Ba2Zn2OSe2F2 in I4/mmm
functional: DFT-r2SCAN
softest optical mode frequency at q = 0 (negative if unstable): 35.38 cm^-1